DFT results

Mn2TaAl (Fm-3m) by r2SCAN => ε1 at 633 nm 2.7, ε2 at 633 nm 17